{"formula": "Cu2RuO4", "sg": "Imm2", "xc": "DFT-r2SCAN", "D_calc [g/cm3]": 6.55, "formation energy with respect to competing phases [meV per atom]": 73, "atomization energy per atom [eV per atom]": 4.51, "DOS(EF) [per eV per atom]": 0.35}
{"formula": "Ge3MoP5", "sg": "#147", "xc": "r²SCAN+rVV10", "D_calc [g/cm3]": 4.35, "formation energy with respect to competing phases [meV per atom]": 95, "atomization energy per atom [eV per atom]": 4.13, "DOS(EF) [per eV per atom]": 0.08}
{"formula": "FeSi3 (iron silicide)", "sg": "#64", "xc": "DFT-r2SCAN", "D_calc [g/cm3]": 4.44, "formation energy with respect to competing phases [meV per atom]": 306, "atomization energy per atom [eV per atom]": 4.57, "DOS(EF) [per eV per atom]": 0.32}
{"formula": "CMgO5Si", "sg": "#59", "xc": "r²SCAN+rVV10", "D_calc [g/cm3]": 2.28, "formation energy with respect to competing phases [meV per atom]": 202, "atomization energy per atom [eV per atom]": 5.93}
{"formula": "AgCa2O8P2", "sg": "#2", "xc": "DFT-r2SCAN", "D_calc [g/cm3]": 3.60, "formation energy with respect to competing phases [meV per atom]": 26, "atomization energy per atom [eV per atom]": 5.36}
{"formula": "Ru4C (ruthenium carbide)", "sg": "#164", "xc": "DFT-r2SCAN", "D_calc [g/cm3]": 11.46, "formation energy with respect to competing phases [meV per atom]": 129, "atomization energy per atom [eV per atom]": 6.43, "DOS(EF) [per eV per atom]": 0.64}
{"formula": "FeBr3 (iron bromide)", "sg": "#167", "xc": "r²SCAN+U+rVV10", "D_calc [g/cm3]": 4.82, "formation energy with respect to competing phases [meV per atom]": 85, "expt.": "FeBr3 (phase not stated): density = 4.5 g/cm³ (298 K, hexagonal crystals)"}
{"formula": "S4SiTe", "sg": "#20", "xc": "r²SCAN+rVV10", "D_calc [g/cm3]": 2.87, "formation energy with respect to competing phases [meV per atom]": 112, "atomization energy per atom [eV per atom]": 3.54}